{"compound": "Ti2AlN", "space_group": "P63/mmc", "system": "substitutional tantalum impurity at the titanium site (TaTi)", "method": "optB86b-vdW on r2SCAN geometries", "remark": "not checked against measurements", "heat of solution of tantalum (references: bulk Ta and bulk Ti) [eV]": 0.91}
{"compound": "monoclinic HfO2", "space_group": "P21/c", "system": "substitutional lanthanum impurity at the hafnium site adjacent to interstitial lithium (La_Hf–Li_i), charge +1, spin 1/2, about C1 symmetry, nucleus: Hf with 7 O at 2.03 to 2.73 Å and 1 Li at 2.58 Å, 2.73 Å from the atom with the most spin", "method": "r2SCAN on HSE06 geometries", "site spin magnetisation (Voronoi-cell integration) [electrons]": -0.010}
{"compound": "monoclinic ZrO2", "space_group": "P21/c", "system": "Ca on Zr's site next to a vacancy of O, charge -1, spin 1/2, on the O site with 3 Zr at a mean 2.09 Å, about C1 symmetry, nucleus: Zr with 6 O at 2.04 to 2.26 Å, with the most spin", "method": "DD-PBE0 on HSE06 geometries", "remark": "hardly checked against measurements for such a metal; much of the isotropic part may be the PAW potential's error; the isotropic part is numerically unsure by about 3 MHz; the orbital term is left out, and may be large; the isotropic part lacks core polarization", "⁹¹Zr isotropic hyperfine coupling constant [MHz]": -92.6}
{"compound": "reaction NiCp2* → Ni(Cp)* + (Cp)* on Ni/Si-terminated NiSi(111) precovered with 2.6 N(CH3)2 per nm²", "system": "periodic surface cell of 1.54 square nanometres", "method": "optB88-vdW//rev-vdW-DF2", "remark": "the same calculation in rev-vdW-DF2 missed its lab check on clean surfaces' barriers; only an estimate, as no saddle converged", "transition-state energy relative to the adsorbed reactant [eV]": 1.28}
{"compound": "Nb4N3", "space_group": "I4/mmm", "system": "interstitial hydrogen (H_i), in equilibrium with H2 at 1 bar, compound phases excluded", "method": "r²SCAN", "remark": "not checked against measurements; beyond the dilute limit, so only a formal value", "log₁₀ solubility of H (H/host atomic ratio) at 100 °C": 2.5, "log₁₀ solubility of H (H/host atomic ratio) at 400 °C": -0.5, "log₁₀ solubility of H (H/host atomic ratio) at 800 °C": -1.8}
{"compound": "ordered Hf0.5Zr0.5O2", "space_group": "Pc", "system": "substitutional lanthanum impurity at the hafnium site (LaHf), spin magnetic moments of 1 and 0 μB in charge states 0 and -1, respectively", "method": "DD-r2SCAN", "remark": "the same atoms are lower as another defect", "mass-weighted lattice relaxation ΔQ between the 0 and -1 charge states [amu^½ Å]": 3.28, "max. atomic displacement, 0/-1 [Å]": 0.22}
{"compound": "bare (10-10) face of beta-Si3N4", "system": "C atom (bonded to 3 H and N; one of 8 alike) of intact adsorbed Hf(NMe2)4, adsorbate coverage of 0.76 per nm²", "method": "r2SCAN ΔSCF on r2SCAN+rVV10 geometries", "remark": "not checked against measurements; at best metastable, as a reacted form is lower; a bond of the surface opens", "core-level shift of C 1s, referenced to C bonded to 3 H and N in isolated Hf(NMe2)4, mean of 8 such atoms [eV]": 1.68, "initial-state term of the C 1s BE shift, ref. C bonded to 3 H and N in gaseous Hf(NMe2)4 (average of 8 such atoms) [eV]": 2.53, "final-state relaxation contribution to the C 1s BE shift with respect to C bonded to 3 H and N in the gas-phase tetrakis(dimethylamido)hafnium molecule, averaged over 8 such atoms [eV]": -0.85}
{"compound": "a shorted capacitor of polar (Pca21) Hf0.5Zr0.5O2 (001) between Ti-ended TiN(111) electrodes", "system": "8 cation planes thick, ordered alloy, rock-salt TiN strained to fit the film, abrupt single-domain model, polarization counted from cubic fluorite, with V in place of all the outermost cations and 1/2 O added for each outermost cation at its top interface, polarized toward the top interface", "method": "PBEsol on r2SCAN+rVV10 geometries", "remark": "the same calculation in HSE06 missed its lab check; sensitive to spin", "n-type SBH (polarization away from the interface) [eV]": 0.88, "electron barrier Φ_e at the interface with positive bound polarization charge [eV]": 1.65, "Schottky barrier for holes Φ_Bp (P away from the contact) [eV]": 3.17, "hole barrier height for polarization directed toward the interface [eV]": 2.41}
{"compound": "hydroxylated α-Al2O3(1-102) with 4.1 terminal and 4.1 bridging OH per nm²", "system": "ordered monolayer of the aminosilane C22H49NSi (O-H* + R-SiMe2(NMe2) → O-SiMe2R* + HNMe2, R = octadecyl)", "method": "rev-vdW-DF2", "remark": "this kind of calculation missed its lab check", "preferred areal density based on per-molecule energy (2.05 versus 2.74) [molecules/nm²]": 2.05}
{"compound": "O vacancy holding one H in amorphous In-Si oxide (In:Si = 5:1)", "system": "site average, E_F at the conduction-band edge, referenced to ½O2 and ½H2", "method": "HSE06 (relaxed in HSE06)", "remark": "a learned potential made the glass; not checked against measurements; some of its traps are shallow in r2SCAN, and may ionise in a larger cell; at some sites another trap is over 1 eV lower", "energy required to form the defect in charge state -1 [eV]": 4.83}
{"compound": "adsorbate-free Ta(110) surface", "system": "ordered monolayer of the phosphonic acid C7H9O3P (R-PO(OH)2 → RPO3H* + ½ H2, R = benzyl), grafting density 5.21 molecules/nm², 2 per simulation cell", "method": "rev-vdW-DF2", "remark": "this kind of calculation missed its lab check; such changes were mostly too negative", "coating-induced work function change [eV]": -2.54}
{"compound": "reaction Ru(C2H5)Cp(CO)2* → Ru(CH3CH)Cp(CO)2* + H* on Ru(10-15) precovered with 11.8 H per nm²", "system": "periodic surface cell of 1.69 square nanometres", "method": "RPBE//rev-vdW-DF2", "remark": "it binds differently on the clean surface; the top lies below the separated reactants or products", "ΔE_a,app (covered − clean), with gas-phase reference states [eV]": 1.06}
{"compound": "Co(acac)2(g) + CH3(g) → Co(CH3C(O)CHC(CH2)O)(acac)(g) + CH4(g)", "system": "acac: acetylacetonate", "method": "r2SCAN-D4//ωB97X-D3(BJ)", "remark": "the same calculation in ωB97M-V missed its lab check on transition metals' reaction enthalpies", "Δ_rH(298 K) [kJ mol⁻¹]": -52.9}
{"compound": "GaP", "system": "vacancy on the phosphorus sublattice adjacent to interstitial hydrogen (V_P–H_i), charge +1, spin 1/2, about Cs symmetry, nucleus: Ga with 1 H at 1.60 Å and 3 P at 2.35 to 2.36 Å, 3.91 Å from the atom with the most spin", "method": "r2SCAN on HSE06 geometries", "remark": "this charge is never the stable one; the isotropic part lacks core polarization; in a test radical the isotropic part was over 25% off the all-electron value", "⁶⁹Ga isotropic hyperfine coupling [MHz]": 421, "⁶⁹Ga anisotropic hyperfine parameter b (A∥ = a + 2b) [MHz]": 18.0}
{"compound": "reaction Mo(PhEt)2* → Mo(PhEt)* + PhEt* on Mo(110) precovered with 9.1 CO per nm²", "system": "1.75 nm² cell, PhEt: ethylbenzene", "method": "harmonic transition-state theory on rev-vdW-DF2", "remark": "this method missed its lab check on clean surfaces' barriers; includes a transfer of charge that depends on the cell, and is probably overstated; the path may rise further; only an estimate, as no saddle converged; may be too fast, as any rise to the separated fragments isn't counted", "200 °C forward rate constant, log10(k/s⁻¹)": 2.2, "300 °C forward rate constant, log10(k/s⁻¹)": 3.7, "400 °C forward rate constant, log10(k/s⁻¹)": 4.8}
{"compound": "F2 adsorbed on Cl-terminated Si(111), with one Cl on each top Si atom", "system": "associative (non-dissociative) adsorption at 0.87 nm⁻²", "method": "r2SCAN+rVV10", "remark": "at best metastable, as a reacted form is lower in r2SCAN+rVV10", "substrate deformation energy E_def,sub [eV]": 0.00, "ΔE_def of the adsorbate [eV]": 0.00, "interaction energy between the deformed adsorbate and the deformed surface [eV]": -0.10, "change in nonlocal dispersion energy on adsorption [eV]": -0.06, "ZPE change on adsorption [eV]": 0.01, "largest harmonic wavenumber of the adsorbed species [cm⁻¹]": 962}
{"compound": "gas-phase insertion pathway from WF6 + GeH2 to W(GeH2F)F5", "method": "ωB97X-D3(BJ)", "length of the first reactant's tungsten–fluorine bond undergoing reaction [Å]": 1.84, "Mayer bond index for the W-F bond that reacts in the first reactant": 1.09, "Hirshfeld charge of W in the first reactant [e]": 0.99}
{"compound": "formation of [TeO(C2O4)(OH)4]²⁻ and H⁺ from [TeO(C2O4)(OH)3]⁻ and H2O in water", "system": "ligand, in any protonation state: oxalate", "method": "r2SCAN-D4/SMD//B3LYP-D4 with 12 explicit outer waters", "remark": "the same calculation in ωB97M-V/SMD missed its lab check; the method's mean absolute error on like measurements is 2.6 log units", "pKa value at 25 °C": 4.9}
{"compound": "intermediate in the aqueous oxidation of the Si-Si bond of SiH2(OH)-SiH3 (a cluster model of silicon) by H2O2 with NH3", "system": "3 further explicit waters, etchant at 1 mol/L, its parts already together, multistep oxidation; at this point: adduct", "method": "B3LYP-D4/C-PCM", "Si-Si bond distance (bond to the leaving group) [Å]": 2.364}
{"compound": "breakdown of Hf(NH2)Br3 already adsorbed on Hf/N-terminated HfN(100) into HfBr3* and NH2*", "method": "optB88-vdW//rev-vdW-DF2", "remark": "the same calculation in rev-vdW-DF2 missed its lab check", "transition-state energy relative to the adsorbed reactant [eV]": 1.47}
{"compound": "amorphous In-Ga-Zn oxide (In:Ga:Zn = 1:4:1)", "system": "O atom (bonded to 1 In and 2 Ga; to 1 In, 2 Ga and 1 Zn without the defect; 3.91 Å from the defect) at an O vacancy (charge +2; the missing O was bonded to 2 Ga and 1 Zn; nearest metals Ga at 2.0 Å, Ga at 2.3 Å, Ga at 2.6 Å, Zn at 2.7 Å and In at 3.4 Å)", "method": "HSE06 on r2SCAN geometries", "remark": "such values missed their lab check; a learned potential made the glass; includes a lasting rearrangement of the glass", "¹⁷O NMR quadrupolar coupling parameter C_Q [MHz]": 4.45}
{"compound": "hexagonal BN", "system": "substitutional oxygen impurity at the nitrogen site adjacent to a substitutional oxygen impurity at the nitrogen site (ON–ON), at the measured lattice, charge -1, spin 1/2, about C1 symmetry, nucleus: B with 1 O at 1.41 Å, 1 N at 1.58 Å and 1 B at 1.63 Å, with the most spin", "method": "PBEsol on HSE06 geometries", "a_iso(¹¹B) [MHz]": 19.3, "axial part b of the boron-11 hyperfine tensor (where A∥ = a + 2b) [MHz]": 17.9, "site spin magnetisation (Voronoi-cell integration) [electrons]": 0.254}
{"compound": "uncharged 180° domain wall in the SnS-prototype SnGeSe2 monolayer with germanium and selenium above and tin and selenium below", "system": "initial wall position on a row containing the top metal, 10-cell supercell holding two walls", "method": "LDA", "remark": "not checked against measurements; the wall may be at a saddle, and functionals differ widely", "domain wall formation energy (< 0 when stripe domains are lower in energy) [meV/Å]": 28.61, "DW width, steepest-gradient estimate between rows [Å]": 7.9, "maximum polar displacement between domain walls normalized to the single-domain value": 0.98}
{"compound": "aqueous Si-O bond scission in Si(NH2)3-OSiH3, a silicon oxynitride cluster, by HF in the presence of H3PO4", "system": "explicit solvation by 3 extra waters, 1 molar etchant in preassociated form, associative channel", "method": "ωB97M-V/SMD//B3LYP-D4", "remark": "this method missed its lab check", "electronic energy of adduct INT3 minus the sum of the electronic energies of the isolated reactants [kJ mol⁻¹]": -147.6, "electronic energy of the fourth transition state relative to the separated reactants (Si-O forms and H transfer) [kJ/mol]": -135.0, "electronic energy ΔE of the fourth reaction intermediate (adduct) referenced to infinitely separated reactants [kJ mol⁻¹]": -237.2, "electronic energy of the fifth transition state relative to the separated reactants (Si-O breaks and 2 H transfers) [kJ/mol]": -134.6, "relative electronic energy of the product complex (separated reactants set to zero) [kJ mol⁻¹]": -172.2}